Computed values

The recoil ejection of HF from the surface of β-phase Si3N4(0001) carrying 6.0 NH2 and 6.0 NH per nm², subsequently modified by 1.3 added HF per nm² (outward-normal kick to the whole HF, not covalently bound, F 0.94 Å below the topmost atom, 1.50 nm² surface cell at 0 K) was studied in r2SCAN molecular dynamics (remark: not checked against measurements; may be off, as the trajectory didn't conserve energy well), where its outward kinetic energy left to the HF once it has escaped (estimated after a recoil of 1.511 eV) equals 0.15 eV.